| compound | symmetry | system | theory | remark | ¹⁷O quadrupolar coupling constant CQ [MHz] | ∫(ρ↑ − ρ↓) dV over the atom's Voronoi cell [electrons] |
|---|---|---|---|---|---|---|
| ordered Hf₀.₅Zr₀.₅O₂ | Pc | C-for-O substitution paired with a Ta-for-Hf substitution (C_{O}–Ta_{Hf}), polar orthorhombic phase, Hf and Zr in alternate (001) planes, charge 0, spin 1/2, on the O site with 2 Hf and 1 Zr at a mean 2.11 Å, about C1 symmetry, nucleus: O with 1 Hf at 2.13 Å, 2 Zr at 2.15 to 2.28 Å and 1 Ta at 2.21 Å, 2.73 Å from the atom with the most spin | r²SCAN on HSE06 geometries | this charge is never the stable one | -2.20 | 0.045 |